| compound | symmetry | functional | remark | energy of mixing from NaSr2O6Cl and NaBa2O6Cl in the Fm-3m structure [meV/atom] |
|---|---|---|---|---|
| NaBaSrO6Cl | F-43m | PW91 | doubtful: it includes the strain energy of another functional's geometry | 10.28 |